According to HSE, Hf3Cu4Si4 (space group C2/m) has a density of states within about 0.4 eV of the Fermi level of 0.305 states/eV per atom.

At the r²SCAN level, a neutral interstitial lithium atom in orthorhombic lanthanum ytterbium oxide (space group Pnma) (vs. pure elements, 40 atoms/cell) (remark: doubtful: it includes the strain energy of another functional's geometry) shows a formation energy of 2.81 eV.